compound, symmetry, theory, result
TiV5Cr6, "Immm, no. 71", r2SCAN meta-GGA, electric field gradient (EFG) V_zz at titanium nuclei -0.39 ×10²¹ V/m²; (V_xx − V_yy)/V_zz at the Ti site 0.25; Ti NQCC (absolute value) 2.31 MHz; highest Ti NQR frequency 0.493 MHz
Sc2Zn6Ge3, "P-62m, no. 189", r2SCAN meta-GGA, electric field gradient (EFG) V_zz at scandium nuclei -1.39 ×10²¹ V/m²; (V_xx − V_yy)/V_zz at the Sc site 0.00; Sc NQCC (absolute value) 7.42 MHz; highest Sc NQR frequency 1.59 MHz; electric field gradient (EFG) V_zz at germanium nuclei -2.49 ×10²¹ V/m²; (V_xx − V_yy)/V_zz at the Ge site 0.49
CrNi6Rh2, "C2/m, no. 12", r2SCAN meta-GGA, electric field gradient (EFG) V_zz at chromium nuclei 1.75 ×10²¹ V/m²; (V_xx − V_yy)/V_zz at the Cr site 0.14; Cr NQCC (absolute value) 6.35 MHz; highest Cr NQR frequency 3.19 MHz; electric field gradient (EFG) V_zz at rhodium nuclei -2.34 ×10²¹ V/m²; (V_xx − V_yy)/V_zz at the Rh site 0.26
β-NaOH·4H2O, -, r2SCAN+rVV10, electric field gradient (EFG) V_zz at sodium nuclei 0.44 ×10²¹ V/m²; (V_xx − V_yy)/V_zz at the Na site 0.78; Na NQCC (absolute value) 1.11 MHz; highest Na NQR frequency 0.609 MHz
SrAg3Al, "Cmcm, no. 63", r2SCAN meta-GGA, electric field gradient (EFG) V_zz at strontium nuclei 3.61 ×10²¹ V/m²; (V_xx − V_yy)/V_zz at the Sr site 0.19; Sr NQCC (absolute value) 26.6 MHz; highest Sr NQR frequency 4.42 MHz; electric field gradient (EFG) V_zz at aluminum nuclei -0.68 ×10²¹ V/m²; (V_xx − V_yy)/V_zz at the Al site 0.74
MnRhSi, Pnma, r2SCAN meta-GGA, electric field gradient (EFG) V_zz at manganese nuclei -1.00 ×10²¹ V/m²; (V_xx − V_yy)/V_zz at the Mn site 0.18; Mn NQCC (absolute value) 8.00 MHz; highest Mn NQR frequency 2.38 MHz; electric field gradient (EFG) V_zz at rhodium nuclei -1.99 ×10²¹ V/m²; (V_xx − V_yy)/V_zz at the Rh site 0.11
HfZrTiNiPd3As4, "Pm, no. 6", r2SCAN meta-GGA, electric field gradient (EFG) V_zz at hafnium nuclei -7.92 ×10²¹ V/m²; (V_xx − V_yy)/V_zz at the Hf site 0.03; Hf NQCC (absolute value) 646 MHz; highest Hf NQR frequency 138 MHz; electric field gradient (EFG) V_zz at zirconium nuclei -4.68 ×10²¹ V/m²; (V_xx − V_yy)/V_zz at the Zr site 1
La3Ni2Ga3, "P-62m, no. 189", r2SCAN meta-GGA, electric field gradient (EFG) V_zz at lanthanum nuclei 9.28 ×10²¹ V/m²; (V_xx − V_yy)/V_zz at the La site 0.94; La NQCC (absolute value) 46.2 MHz; highest La NQR frequency 8.96 MHz; electric field gradient (EFG) V_zz at nickel nuclei 7.70 ×10²¹ V/m²; (V_xx − V_yy)/V_zz at the Ni site 0.00
Rb6BrCl2F3, "C2/m, no. 12", r2SCAN+rVV10, electric field gradient (EFG) V_zz at bromine nuclei 3.65 ×10²¹ V/m²; (V_xx − V_yy)/V_zz at the Br site 0.19; Br NQCC (absolute value) 27.3 MHz; highest Br NQR frequency 13.7 MHz; electric field gradient (EFG) V_zz at chlorine nuclei 1.60 ×10²¹ V/m²; (V_xx − V_yy)/V_zz at the Cl site 0.09
Mo3PdN, Pm-3m, r2SCAN meta-GGA, electric field gradient (EFG) V_zz at molybdenum nuclei -11.2 ×10²¹ V/m²; (V_xx − V_yy)/V_zz at the Mo site 0.00; Mo NQCC (absolute value) 5.96 MHz; highest Mo NQR frequency 1.79 MHz; electric field gradient (EFG) V_zz at palladium nuclei 0.00 ×10²¹ V/m²; electric field gradient (EFG) V_zz at nitrogen nuclei 0.00 ×10²¹ V/m²
Cs2(HTe)(SeH), "Pm, no. 6", r2SCAN+rVV10, electric field gradient (EFG) V_zz at tellurium nuclei 73.8 ×10²¹ V/m²; (V_xx − V_yy)/V_zz at the Te site 0.01; electric field gradient (EFG) V_zz at selenium nuclei 45.5 ×10²¹ V/m²; (V_xx − V_yy)/V_zz at the Se site 0.00
Ra3As2S8, "P-3m1, no. 164", r2SCAN+rVV10, electric field gradient (EFG) V_zz at arsenic nuclei -0.64 ×10²¹ V/m²; (V_xx − V_yy)/V_zz at the As site 0.00; As NQCC (absolute value) 4.84 MHz; highest As NQR frequency 2.42 MHz
La4AsP2Te, "P2/m, no. 10", r2SCAN+rVV10, electric field gradient (EFG) V_zz at arsenic nuclei 1.08 ×10²¹ V/m²; (V_xx − V_yy)/V_zz at the As site 0.26; As NQCC (absolute value) 8.11 MHz; highest As NQR frequency 4.10 MHz; electric field gradient (EFG) V_zz at tellurium nuclei -1.45 ×10²¹ V/m²; (V_xx − V_yy)/V_zz at the Te site 0.03
Ta2Ge, I4/mcm, r2SCAN meta-GGA, electric field gradient (EFG) V_zz at tantalum nuclei 12.7 ×10²¹ V/m²; (V_xx − V_yy)/V_zz at the Ta site 0.95; Ta NQCC (absolute value) 972 MHz; highest Ta NQR frequency 188 MHz; electric field gradient (EFG) V_zz at germanium nuclei 12.3 ×10²¹ V/m²; (V_xx − V_yy)/V_zz at the Ge site 0.00
Ti6FeNi5, P2/m, r2SCAN meta-GGA, electric field gradient (EFG) V_zz at iron nuclei -1.76 ×10²¹ V/m²; (V_xx − V_yy)/V_zz at the Fe site 0.59
BaNi2Ge2, "C2/m, no. 12", r2SCAN meta-GGA, electric field gradient (EFG) V_zz at barium nuclei -12.7 ×10²¹ V/m²; (V_xx − V_yy)/V_zz at the Ba site 0.70; Ba NQCC (absolute value) 72.5 MHz; highest Ba NQR frequency 39.1 MHz; electric field gradient (EFG) V_zz at nickel nuclei 3.00 ×10²¹ V/m²; (V_xx − V_yy)/V_zz at the Ni site 0.27